{"formula": "Ni5 Ru3", "sg": "Amm2", "xc": "r²SCAN", "calculated band gap [eV]": 0.00}
{"formula": "Sn1 Te8 Ti1 Zr2", "sg": "P2/m", "xc": "rVV10", "energy of formation [eV/atom]": -0.58}
{"formula": "C7 Hf3 Ta4", "sg": "R-3m", "case": "point defect B_C (site 4 of 4), x_B = 4.76%", "xc": "r²SCAN", "lattice constant a [Å]": 3.213, "lattice constant c [Å]": 55.00, "mean distance from the doped site to its 6 nearest neighbours [Å]": 2.260, "change in volume per atom [%]": 0.390}
{"formula": "Cs1 Fr1 K1 Nb1 O4", "sg": "I-4", "xc": "PET-MAD-S 1.6 (machine-learned potential)", "highest zone-centre vibration of the computed cell [cm⁻¹]": 769.6}
{"formula": "K2NiF4-type potassium tetrafluorocobaltate(II)", "case": "(001) slab, thickness t = 6.5 Å", "xc": "GGA-PBEsol", "surface energy [J/m2]": 0.20}
{"formula": "GaAl4As2Sb3", "sg": "Cm", "case": "(010) surface, 8.4 Å film", "xc": "HSE", "surface energy [J/m2]": 0.64}
{"formula": "Co3 Ni2(11-20)", "sg": "R-3m", "case": "thickness t = 6.1 Å", "xc": "GGA-PBEsol", "mean distance to the nearest neighbour [Å]": 2.356, "distance between the film's outermost nuclei [Å]": 4.715, "shortest distance between two atoms [Å]": 2.333}
{"formula": "C1 Nb1 Sn1 V1", "sg": "P-6m2", "xc": "r2SCAN+D3(BJ)-ATM", "volume [Å³/atom]": 14.5}
{"formula": "Ag1 Au1 Ta1", "case": "(110)-oriented film, around 8 angstroms thick, outermost silver swapped out for copper", "xc": "HSE", "calculated band gap [eV]": 0.00}
{"formula": "CrCo2Ga Heusler alloy", "case": "point defect Zn_Ga, sublattice concentration 1/8", "xc": "BEEF-vdW", "density of states within about 0.4 eV of the Fermi level [states/eV per atom]": 1.068, "spin polarisation near the Fermi level [%]": 74.07, "net spin moment of the cell [μB]": 23.44, "largest spin moment on one atom [μB]": 1.547}
{"formula": "IrO2 (iridium oxide)", "sg": "Pa-3", "xc": "r2SCAN+SOC", "density of states within about 0.4 eV of the Fermi level [states/eV per atom]": 0.584}
{"formula": "Mo12 Pt1 Si3", "sg": "Pmmm", "case": "neutral point defect V_Mo (site 4 of 5), supercell size: 32 atoms", "xc": "SOGGA11", "density of states within about 0.4 eV of the Fermi level [states/eV per atom]": 0.649}